SiH2Cl* → SiH2* + Cl* on the Sc/Si-terminated ScSi(010) surface (lattice constants c < a < b) by RPBE//rev-vdW-DF2 => activation barrier from the adsorbed reactant 0.02 eV
4H-silicon carbide (space group P6_3mc), complex formed by a C vacancy defect and a vanadium atom occupying a Si lattice site, on the hexagonal site of C and the hexagonal site of Si, net spin 0 μB at charge -1 and 1 μB at charge -2, in a metastable form at charge -2 by DD-r2SCAN + one-dimensional multiphonon theory with HSE06 coupling (remark: from an extrapolated curve; such values missed their lab check badly, and real capture can be far faster) => direct multiphonon capture cross-section at 300 K (electron capture at charge -1) 1.3e-17 cm²
4H-SiC (P63mc) with Mn on 2.78% of the Si sites (1.3×10²¹ cm⁻³), periodic array of neutral dopants, site beside 4 C (quasi-cubic), at the undoped r2SCAN lattice, site symmetry 3m, no spin-orbit coupling by HSE06 on r2SCAN geometries (remark: not checked against measurements; another form is close in energy, and other methods may prefer it) => theoretical mean energy of the third-lowest majority-spin Mn d level in the gap (above the valence band edge) 2.09 eV, theoretical bottom of the third-lowest majority-spin Mn d level in the gap (above the valence band edge) 2.06 eV, theoretical top of the third-lowest majority-spin Mn d level in the gap (above the valence band edge) 2.11 eV, filling of the third-lowest majority-spin Mn d level in the gap 0.0 %, share on Mn of the third-lowest majority-spin Mn d level in the gap 48 %
amorphous mixed oxide of indium, gallium and zinc in the atomic proportions 1:4:1, O atom (neighbours Ga at 1.81 Å (which has 4 O), Ga at 1.89 Å (6 O), Zn at 2.05 Å (5 O)), defect-free, quenched sample 8, 1 eV broadening, energy scale calibrated to ZnO's measured peak by r2SCAN with a full core hole (remark: not checked against measurements; a learned potential made the glass) => peak cross-section of the O K-edge absorption (1st of 3 peaks) 1.22 Mb, peak cross-section of the O K-edge absorption (2nd of 3 peaks) 0.72 Mb, peak cross-section of the O K-edge absorption (3rd of 3 peaks) 0.50 Mb
Ge-Ge bond oxidation by ClO⁻ in water (Ge cluster model GeH2(OH)-GeH3), 3 further explicit waters, etchant at 1 mol/L, multistep oxidation by r2SCAN-D4/SMD//B3LYP-D4 (remark: this method missed its lab check) => Gibbs energy of the reactant complex relative to the separated reactants (25 °C) 18.3 kJ/mol, Gibbs energy of the intermediate relative to the separated reactants (adduct, 25 °C) 30.3 kJ/mol, Gibbs energy of the second transition state relative to the separated reactants (Ge-O forms, Ge-Ge breaks and O-Cl breaks, 25 °C) 50.9 kJ/mol, Gibbs energy of the product complex relative to the separated reactants (25 °C) -329.1 kJ/mol
one S atom on free-standing monolayer h-BN with a 21.8° tilt boundary of pentagons and heptagons, with B-B bonds, the relaxed defect's two sides differ, and one is called the upper, at the transition state for passing through by r2SCAN+rVV10 (remark: bonds of the sheet break open) => harmonic wavenumber of the guest with the sheet held still (highest mode) 545 cm-1, harmonic wavenumber of the guest with the sheet held still (2nd highest mode) 528 cm-1, harmonic wavenumber of the guest with the sheet held still (3rd highest mode, negative if imaginary) -116 cm-1
SiHCl3* → SiCl3* + H* on Ru/Si-terminated CsCl-type RuSi(110) with 14.4 Si/nm² preadsorbed, 0.97 nm² cell by harmonic transition-state theory on rev-vdW-DF2 (remark: this method missed its lab check on clean surfaces' barriers) => log10 of the forward rate constant in s⁻¹ (200 °C) 4.4, log10 of the forward rate constant in s⁻¹ (300 °C) 5.7, log10 of the forward rate constant in s⁻¹ (400 °C) 6.6, log10 of the reaction probability per collision from the gas (300 °C) -7.0
beryllium in place of an ruthenium atom in amorphous Ru50Ta50, mean over sites by PBEsol on r2SCAN geometries (remark: not checked against measurements; a learned potential made the glass; only 2 sites gave a value) => substitution energy (against bulk Be and bulk Ru) -0.14 eV
α-aluminum oxide, Co atom occupying an Al lattice site, charge +1, spin 1/2, about C3 symmetry by DD-PBE0 on HSE06 geometries => net spin on all the Al atoms 0.01 electrons, net spin on all the Co atoms 1.18 electrons, net spin on all the O atoms -0.18 electrons
clean c-TaN(100) with a distorted structure, C atom (bonded to 3 H and In, and to Ta of the surface; one of 2 alike) of intact adsorbed InMe3, coverage 0.65 per nm² by RPBE ΔSCF on r2SCAN+rVV10 geometries (remark: not checked against measurements; the thin slab distorts; the surface is metastable, as it has a lower form; the slab is probably too thin, so it may be 0.4 eV off; at best metastable, as a reacted form is lower) => core-level C 1s binding-energy shift (relative to C bonded to 3 H and In in gaseous InMe3, after adding the adsorbate-free surface's work function) -1.54 eV
one H2 molecule on free-standing graphene with a divacancy rebuilt as three pentagons and three heptagons by HSE06-D3(BJ) on r2SCAN+rVV10 geometries (remark: r2SCAN+rVV10 missed its lab check on the few such cases measured; the molecule can also react with the sheet) => adsorption energy (in its physisorption well, negative if bound) -0.059 eV
indium zinc oxide (amorphous, 1 In per 5 Zn), O atom (bonded to 2 In and 2 Zn; 3.26 Å from the defect) at an O vacancy (charge 0; the missing O was bonded to 1 In and 3 Zn; nearest metals Zn at 1.5 Å, Zn at 2.0 Å, Zn at 2.4 Å, In at 2.5 Å and Zn at 3.1 Å) by HSE06 on r2SCAN geometries (remark: such values missed their lab check; a learned potential made the glass) => quadrupole coupling C_Q of ¹⁷O -2.40 MHz
an antiparallel bilayer of GaSe-type InS on ZrSe2 in AbC BaaB stacking, sites lettered from the bottom, anions in capitals, strained to a common lattice by rev-vdW-DF2 (remark: not checked against measurements) => valence band maximum relative to the vacuum above -5.959 eV, conduction band minimum relative to the vacuum above -5.392 eV
CH3CHO(ads) → CH3CO(ads) + H(ads) on Al/Cu-terminated η2-CuAl(001) in the b < c < a axis setting by RPBE//rev-vdW-DF2 (remark: not checked against measurements) => reaction energy (each species adsorbed separately) 0.42 eV
Si vacancy near the SiO2/Si0.75Ge0.25(110) interface (Si0.75Ge0.25 strained to Si), 2.9 Å into the Si0.75Ge0.25 from interface 1 by HSE06 hybrid DFT (remark: one site in one model; shallow levels aren't counted; includes a wider rearrangement of the stack; its rebonding leaves an atom further out short of a bond) => stable charge with the Fermi level at the VBM of Si0.75Ge0.25 0.00 e, stable charge with the Fermi level at the CBM of Si0.75Ge0.25 -2 e
bare rutile TiO2(110), F atom (bonded to 2 Ti of the surface) of reacted MoF6 (split into F4MoO (with O from the slab, on O and Ti) and 2 × F (on Ti)), coverage 0.87 per nm² by r2SCAN on r2SCAN+rVV10 geometries (remark: other products may be lower) => Bader charge of F (ground state) -0.70 e, Bader charge of F (with the core hole, counting its charge) 0.00 e, adsorbate's gain of Bader electrons with the core hole (which overstates the charge transfer) 0.20